DFT results

CH2ICHO adsorbed on Ru(0001) by detailed balance with unit sticking on rev-vdW-DF2 (remark: this method missed its lab check on binding energies; some starts fell apart, so it may be short-lived) => log₁₀ of the desorption rate coefficient in s⁻¹ at 200 °C -4.1, log₁₀ of the desorption rate coefficient in s⁻¹ at 300 °C -0.2, log₁₀ of the desorption rate coefficient in s⁻¹ at 400 °C 2.5